Calculated properties

formula & symmetry & case & theory & remark & result \\
\hline
two-layer SnSSe on SnS$_2$ heterostructure in the AbC AcB stacking, with S-Sn-Se sequence from the bottom in the top layer & - & sites lettered from the bottom, anions in capitals, strained to a common lattice & rev-vdW-DF2 with spin-orbit coupling & not checked against measurements & calculated energy gap 0.6 eV \\
bilayer of H-WSTe (S-W-Te from the bottom) on H-WSTe (Te-W-S from the bottom) sliding from AbA BaB to AbA CbC stacking & - & sites lettered from the bottom, anions in capitals & optB86b-vdW & not checked against measurements & lattice constant a (taken from the isolated layer and kept fixed) 3.343 Å \\
V_O near the SiO$_2$/Si$_{0.75}$Ge$_{0.25}$(001) interface, Si$_{0.75}$Ge$_{0.25}$ strained to Si & - & 0.9 Å into the Si0.75Ge0.25 from interface 1, total charge 0, reaction: among the atoms of Si-Si + NH3, a step that breaks N-H and forms Si-H & hybrid DFT (HSE06) & one path at one site in one model; a more direct path may be much lower; not checked against measurements & apparent activation energy relative to the separated neutral site and gas-phase NH$_3$ 0.36 eV \\
the reaction MoBr* → Mo* + Br* on Si-terminated Mo3Si(110) precovered with 14.8 Si per nm² & - & 1.35 nm² cell & optB88-vdW//rev-vdW-DF2 & the same calculation in rev-vdW-DF2 missed its lab check on clean surfaces' barriers; the surface itself rearranges; the layer has a lower arrangement that the search missed; the layer rearranges into a higher form than its reference, and a lower one may exist & activation barrier relative to the adsorbed reactant 0.80 eV; E$_{TS}$ − E(separately adsorbed products) 0.15 eV \\
non-crystalline In–Ga–Zn oxide with [In]:[Ga]:[Zn] = 1:3:2 & - & Zn atom (bonded to 4 O; 4.00 Å from the defect) at an O vacancy (charge +2; the missing O was bonded to 2 Ga and 1 Zn; nearest metals Ga at 1.9 Å, Zn at 2.6 Å, Ga at 2.6 Å, Ga at 3.3 Å and Zn at 3.4 Å) & DFT (r2SCAN) & not checked against measurements; a learned potential made the glass; without the cell's charged background, about 0.2 eV higher per unit of positive charge; with the core hole its sign may differ & ΔE$_B$(Zn 1s, initial state) with respect to the pristine-film Zn average 0.11 eV; initial-state Zn 1s core-level shift (CLS) from the same atom's binding energy in the pristine structure -0.15 eV \\
reaction MoBr$_4$* + Si* -> MoBr$_3$* + SiBr* on silicon-terminated hexagonal MoSi$_2$(10$\bar{1}$1) & - & - & harmonic transition-state theory on r2SCAN+rVV10//rev-vdW-DF2 & the same calculation in rev-vdW-DF2 missed its lab check on barriers; the surface itself rearranges; a much lower path may exist; further bonds break past the saddle & log10(k$_f$/s⁻¹) at 200 °C, per site at unit coverages -6.2; log10(k$_f$/s⁻¹) at 300 °C, per site at unit coverages -2.8; log10(k$_f$/s⁻¹) at 400 °C, per site at unit coverages -0.5; log10 of the reverse rate constant in s⁻¹ at 300 °C, per site at unit coverages -5.1 \\
2H-MoS2 & P63/mmc & F on S's site next to Se on S's site, 2H polytype, at the measured lattice, charge +1, atom: Se with 3 Mo at 2.51 to 2.53 Å, 6 S at 3.15 to 3.24 Å and 1 F at 3.18 Å, part of the defect & HSE06 ΔSCF on r2SCAN geometries & such values missed their lab check, which had only other elements & ΔE$_B$(Se 3d) relative to Se_S (q = 0) 0.42 eV \\
amorphous oxide of In and Ga in the atomic ratio 1:2 & - & O atom (bonded to 1 In and 2 Ga at 1.91 to 2.11 Å), defect-free, quenched sample 7 & r2SCAN with semicore states & such values missed their lab check; a learned potential made the glass & ¹⁷O QCC (C_Q) 4.45 MHz \\
hydroxylated anatase TiO2(001), with 4.7 terminal OH per nm² & - & F atom (in F2HOTi; bonded to Ti; accepting an H bond from O; one of 2 alike) of the adsorbed product of the step O-TiF3* + H2O → O-TiF2(OH)* + HF (earlier: TiF4 binds at O-H and loses F as HF), coverage 0.78 per nm² & r2SCAN ΔSCF on r2SCAN+rVV10 geometries & its lab check passed, but had no case like this; the real surface's full reconstruction is left out; the product may have lower forms & BE(F 1s) relative to E$_{vac}$ of the surface prior to adsorption (single-line experimental calibration) 690.02 eV \\
wurtzite aluminum nitride & - & Fe dopant on an Al site, charge +1, spin 2, about C3v symmetry, nucleus: Al with 4 N at 1.89 Å, 5.01 Å from the atom with the most spin & hybrid DFT (HSE06) & the isotropic part lacks core polarization & ²⁷Al isotropic hyperfine coupling constant -0.87 MHz; ²⁷Al anisotropic hyperfine constant b (A∥ = a + 2b) 0.11 MHz \\
non-crystalline In–Ga–Zn oxide with [In]:[Ga]:[Zn] = 4:1:1 & - & Ga atom (neighbours O at 1.80, 1.83 and 1.90 Å; H at 1.69 Å; nearest metal Zn at 2.87 Å; 1.6 Å from the defect) at an O vacancy holding one H (charge +1; as H on metal; the missing O was bonded to 2 In, 1 Ga and 1 Zn; nearest metals Ga at 1.6 Å, Zn at 2.1 Å, In at 2.4 Å, In at 2.5 Å and Ga at 3.2 Å) & HSE06 on r2SCAN geometries & such values missed their lab check; a learned potential made the glass & ⁷¹Ga quadrupolar coupling constant C_Q 24.2 MHz; electric field gradient asymmetry parameter 0.77 \\
H-covered NbN(100) at a coverage of 5.2 H atoms/nm², starting from the clean surface & - & removal of one surface atom as NbH(g), 0.78 nm² cell & RPBE//r2SCAN+rVV10 & not checked against measurements; a rebuilt layer, which a real surface needn't reach; an upper bound & minimum removal energy over the sites sampled, any ligands coming from the surface 6.97 eV \\
2H-MoSe$_2$ (P63/mmc) containing 2.0×10²¹ cm⁻³ substitutional Sb_Se defects (6.25% of Se sites) & - & bulk layered crystal, periodic array of neutral dopants, at the undoped r2SCAN+rVV10 lattice, no spin-orbit coupling & HSE06 on r2SCAN+rVV10 geometries & not checked against measurements; the sampled k-points may miss some valleys & valence band maximum relative to the Fermi level in the undoped crystal with the same hole density and a uniform neutralising background 0.482 eV \\
hydroxylated monoclinic HfO2(-111), with 2.3 terminal OH and 2.3 bridging OH per nm² & - & band of the O-H stretch of hydrogen-bonded OH bonded to two Hf (one mode per cell) at the reacting site before the step O-H* + GaEt3 → O-GaEt2* + C2H6, 1.3 nm² cell & rev-vdW-DF2 & not checked against measurements & IR intensity per cell with the field normal to the surface 38 km/mol \\
SiH$_3$Cl* → SiH$_2$Cl* + H* on Si-terminated IrSi(011) (b < a < c) with 10.2 F nm⁻² preadsorbed & - & 1.57 nm² cell & harmonic transition-state theory on RPBE//rev-vdW-DF2 & the layer has a lower arrangement that the search missed; the saddle has no imaginary mode on a rigid slab; the surface itself rearranges; counts from the reactant's rearranged layer; the top may be too high, as its layer is in a higher form than the reactant's; the search may have missed a lower arrangement of the layer; may include a further rebuilding of the surface; any barrier to entering the layer is left out; DFT didn't follow the whole path; may be too fast, as any rise to the separated fragments isn't counted & log10 of the unblocked reaction probability per gas-surface encounter at 300 °C (no blocking by the layer) -10.1 \\
CH$_2$C(OH)CHCO adsorbate on Rh(100) & - & - & optB88-vdW//rev-vdW-DF2 & the same calculation in rev-vdW-DF2 missed its lab check on binding energies & harmonic free energy of adsorption at 10 Pa and 200 °C -1.83 eV; harmonic free energy of adsorption at 10 Pa and 300 °C -1.51 eV; harmonic free energy of adsorption at 10 Pa and 400 °C -1.19 eV \\
β-Si$_3$N$_4$(0001) surface with 6.0 NH$_2$/nm² and 6.0 NH/nm² & - & reaction N-H* + VOCl3 → N-VOCl2* + HCl (first ligand exchange), 1.50 nm² cell & HSE06-D3(BJ)//r2SCAN+rVV10 with a ωB97M-V cluster correction & not checked against measurements & E$_{ads}$ before reaction (negative = bound) -1.11 eV; reaction energy after desorption of the gaseous product, relative to the separated reactants -0.53 eV; E(adsorbed products) − E(separated reactants), before desorption -0.98 eV; desorption energy of the gaseous product 0.45 eV \\
a CuInP2S6-type monolayer of CuInP2Se6 & - & at -4% biaxial strain, in a form with no polar shift, on the polar form's lattice & DFT (PBEsol) & not checked against measurements; it has no polar well & total-energy difference E$_{tot}$ − E$_{tot}$(polar) -0.01 meV per 10-atom cell \\
hydrogenated amorphous silicon carbide (SiC:H) with 42% H (modelled as Si40C44H60) & - & reaction Si-H + H2S → Si-SH + H2 of one molecule with one Si-H bond, at one 1.49 Å bond picked for a low product, with the attacked Si bonded to 1 H and 3 C, and the leaving H to 1 Si, in the product & r2SCAN+rVV10 & the glass is a bond-switching model & distance of the molecule's sulfur atom from the attacked silicon atom 2.17 Å \\
non-crystalline In–Ga–Zn oxide with [In]:[Ga]:[Zn] = 1:1:2 & - & Zn atom (bonded to 4 O at 1.96 to 2.03 Å), defect-free, quenched sample 7 & LAK on r2SCAN geometries & such values missed their lab check; a learned potential made the glass & ⁶⁷Zn NMR quadrupolar coupling parameter C_Q 15.2 MHz \\
monoclinic zirconium dioxide & - & In dopant on a Zr site, charge +1, spin 1, about C1 symmetry, nucleus: Zr with 7 O at 2.08 to 2.21 Å, 3.75 Å from the atom with the most spin & DD-PBE0 on HSE06 geometries & a lower, rearranged state exists & quadrupole interaction constant eQV_zz/h for zirconium-91 -34.6 MHz; N↑ − N↓ in the atom's Voronoi cell -0.019 electrons \\
S-covered NiAl(110) at a coverage of 13.0 S atoms/nm², starting from the clean surface & - & 0.92 nm² cell & r2SCAN+rVV10 & a rebuilt layer, which a real surface needn't reach; r2SCAN+rVV10's magnetism here may be an artefact; this method missed its lab check on level shifts & work function change relative to the unmodified surface 0.60 eV \\
acetylacetonate release SiHOC(CH$_3$)(CHC(CH$_3$)(O))* → acac* + SiH* on mixed Co/Si-terminated CoSi$_2$(110) & - & acac: acetylacetonate & RPBE//rev-vdW-DF2 & the surface itself rearranges; only an estimate, as no saddle converged & activation barrier relative to the adsorbed reactant 0.33 eV \\
non-crystalline In–Ga–Zn oxide with [In]:[Ga]:[Zn] = 5:1:3 & - & In atom (with a share of the trapped electrons; neighbours O at 2.12, 2.13, 2.15 and 2.36 Å; nearest metal In at 2.90 Å; 1.72 Å from the defect) at an O vacancy holding one H (charge -1; as H on metal; the missing O was bonded to 4 In; nearest metals In at 1.7 Å, In at 1.8 Å, In at 2.2 Å, In at 2.4 Å and Zn at 3.2 Å) & r2SCAN ΔSCF & not checked against measurements; a learned potential made the glass; it may ionize in a larger cell; metals trap two of the electrons, and in HSE06 such forms are almost never as stable as charge +1; without the cell's charged background, about 0.2 eV higher per unit of positive charge & ΔE$_B$(In 3d) with respect to the pristine-film In average -0.36 eV \\
clean β-Ga$_2$O$_3$(010) slab & - & N atom (bonded to O of the surface) of reacted NF3 (split into NO (with O from the slab, with no bond to the surface) and 3 × F (on Ga)), coverage 0.73 per nm² & r2SCAN ΔSCF on r2SCAN+rVV10 geometries & not checked against measurements; the surface is metastable, as it has a lower form; other products may be lower; less sure, as electrons probably drifted into a level that the hole pulls down; functionals disagree widely & N 1s core-level shift with respect to N bound to 3 F atoms in gaseous NF$_3$ -4.73 eV; final-state effect on the N 1s core-electron binding energy shift from N bonded to 3 F in gaseous NF$_3$ -3.78 eV \\
gaseous Te(NH2)(NHtBu) & - & name: amido(tert-butylamido)tellurium & binary-encounter-Bethe (BEB) theory on G0W0 levels//ωB97X-D3(BJ) & this method missed its lab check & peak electron-impact total ionization cross section (TICS) 22.7 Å² \\
bixbyite In2O3 & Ia-3 & interstitial C, charge +4, no free-carrier scattering, 1e20 defects/cm³ & r2SCAN + T-matrix and Boltzmann transport & this method missed its lab check on dopants that give free carriers; the defect's scattering is probably a little low & average phonon-defect scattering rate at 0.5 THz due to force-constant changes only 0.32 ns⁻¹; average phonon-defect scattering rate at 1 THz due to force-constant changes only 5.9 ns⁻¹; average phonon-defect scattering rate at 1.5 THz due to force-constant changes only 39 ns⁻¹; average phonon-defect scattering rate at 2 THz due to force-constant changes only 130 ns⁻¹; average phonon-defect scattering rate at 3 THz due to force-constant changes only 170 ns⁻¹; average phonon-defect scattering rate at 4 THz due to force-constant changes only 150 ns⁻¹ \\
HF/4H-SiC(11$\bar{2}$0) at 14.9 HF nm⁻², from the clean surface & - & 1.07 nm² cell & r2SCAN+rVV10 & a rebuilt layer, which a real surface needn't reach & initial-state mean Bader charge of the surface carbon atoms that go on to bond 1 added H -2.82 e; mean atoms-in-molecules (AIM) Bader charge after the modification for surface C having 1 added H in its coordination shell -2.24 e; mean C–Si back-bond length before modification, for back bonds that stay intact, surface C bonded to 1 of the added H 1.849 Å; final mean length of surviving C–Si back bonds at surface C coordinated by 1 added H 1.863 Å \\
non-crystalline In–Ga–Zn oxide with [In]:[Ga]:[Zn] = 1:2:1 & - & O atom (neighbours Ga at 1.80 Å (which has 4 O), Ga at 1.83 Å (4 O), Zn at 1.94 Å (4 O)), defect-free, quenched sample 5 & DFT (r2SCAN) & not checked against measurements; a learned potential made the glass & ΔE$_B$(O 1s, initial state) with respect to the pristine-film O average 0.00 eV \\
rutile SnO2 & P42/mnm & Tc on Sn's site, charge +1, spin 1, about C2h symmetry & r2SCAN on HSE06 geometries & - & N↑ − N↓ summed over all O atoms 0.35 electrons; N↑ − N↓ summed over all Sn atoms 0.07 electrons; N↑ − N↓ summed over all Tc atoms 1.58 electrons \\
a 6-layer stack of WSe2 in AbA BcB AbA CaC AbA BcB stacking & - & sites lettered from the bottom, anions in capitals & optB86b-vdW & not checked against measurements; sensitive to the choice of valence shells & interlayer E$_{bind}$ (per interface) 24.85 meV/Å² \\
gaseous GaMe2(StBu) & - & name: (tert-butanethiolato)dimethylgallium & G0W0@ωB97X-D3(BJ)//ωB97X-D3(BJ) & not checked against measurements & vertical ionization energy from occupied level 8 (counted from the HOMO, degenerate levels as one) 13.8 eV; vertical ionization energy from occupied level 9 (counted from the HOMO, degenerate levels as one) 14.1 eV; vertical ionization energy from occupied level 10 (counted from the HOMO, degenerate levels as one) 15.4 eV; vertical ionization energy from occupied level 11 (counted from the HOMO, degenerate levels as one) 17.8 eV; vertical ionization energy from occupied level 12 (counted from the HOMO, degenerate levels as one) 21.5 eV; vertical ionization energy from occupied level 13 (counted from the HOMO, degenerate levels as one) 22.2 eV \\